First-principles data

amorphous SiO_x network with stoichiometry x = 1.75 (represented by Si₄₀O₇₀), reaction Si-O + H2O → Si-OH + H-O of one molecule with one Si-O bond, one bond selected for low ETS, r = 1.63 Å, CN(attacked Si) = 4 O, CN(leaving O) = 2 Si, θ(Si–O–Si) = 137° by r2SCAN on r2SCAN+rVV10 geometries (remark: the same calculation in r2SCAN+rVV10 missed its lab check on reaction energies; the glass is a bond-switching model) => energy of the product minus that of the free molecule plus the empty glass -0.22 eV
aqueous conversion of [Al(C6H16NO3)(OH)(H2O)4]³⁺ (octahedral, singlet, ligand bound by 1 alcohol OH, protonated at alcohol O ×2, amine N and coordinated alcohol O) to [Al(C6H15NO3)(H2O)5]³⁺ (octahedral, singlet, ligand bound by 1 alcohol O, protonated at alcohol O ×2 and amine N), balanced by liquid water; ligand, in any protonation state: triethanolamine by PBE0-D3(BJ)/SMD//B3LYP-D4 with no outer waters (remark: not checked against measurements) => standard Gibbs energy change at 25 °C 18.8 kJ mol⁻¹
vacancy-compensated Sb-doped Pca2₁ ZrO₂, Sb on 12.5% of cation sites and vacancies on 3.12% of O sites, stress-free, one SQS (Zr₂₈Sb₄O₆₂), homogeneous switching, polar layers become spacers and spacers become polar by DFT-LDA (remark: the same calculation in r2SCAN+rVV10 missed its lab check; real films switch at far lower fields) => Ec (intrinsic, max. path slope, forward) 7.7 MV/cm, homogeneous-switching coercive field from the path's steepest slope, backward 5.7 MV/cm
h-BN, erbium replacing boron, chemical potentials referenced to the elemental phases by r2SCAN+rVV10 with HSE06 band edges (remark: not converged with the cell's size; the guest's 4f shell is frozen; not checked against measurements) => formation energy with the Fermi level at midgap 3.26 eV, q minimizing the formation energy E_f(q) at EF = Eg/2 above the VBM 0.00 e
clean α-Al₂O₃(0001) slab, F atom (bonded to Al of the surface; one of 3 alike) of reacted NF3 (split into NO (with O from the slab, with no bond to the surface) and 3 × F (on Al)), adsorbate coverage of 0.73 per nm² by HSE06 ΔSCF on r2SCAN+rVV10 geometries (remark: not checked against measurements; other products may be lower) => F 1s binding energy minus that of F bonded to N in gaseous NF₃ -5.47 eV
α-quartz O₂Si, As-H pair (As(Si)–Hᵢ), charge -1, spin 1/2, about C1 symmetry, nucleus: O with 1 H at 0.97 Å and 1 Si at 1.60 Å, 3.01 Å from the atom with the most spin by PBEsol on HSE06 geometries (remark: this charge is never the stable one) => ¹⁷O hyperfine coupling (Axx + Ayy + Azz)/3 -5.06 MHz, ¹⁷O dipolar hyperfine coupling T (A∥ = a_iso + 2T) -2.12 MHz, ¹⁷O quadrupole coupling constant -6.86 MHz, integrated spin magnetization in the atom's Voronoi volume 0.018 electrons
SiH3I adsorbed on Si-terminated ZrSi2(021) (axes c < a < b) by rev-vdW-DF2 (remark: this method missed its lab check on binding energies) => ΔG of adsorption at 200 °C and a pressure of 10 Pa, harmonic adsorbate model 0.65 eV, ΔG of adsorption at 300 °C and a pressure of 10 Pa, harmonic adsorbate model 0.89 eV, ΔG of adsorption at 400 °C and a pressure of 10 Pa, harmonic adsorbate model 1.13 eV
otherwise H-terminated Si(110), reaction PH2C(CH3)3(g) → PHC(CH3)3* + H* (dissociative adsorption) at two bonded surface atoms (bare Si and bare Si), surface cell area 1.25 nm² by transition-state theory on rev-vdW-DF2//r2SCAN+rVV10 (remark: r2SCAN+rVV10 missed its lab check on barriers) => log10(k/s⁻¹) from the adsorbed state at 400 °C 8.5, log10(k/s⁻¹) from the adsorbed state at 600 °C 9.6, log10(k/s⁻¹) from the adsorbed state at 800 °C 10.3, log10(k/s⁻¹) from the adsorbed state at 1000 °C 10.8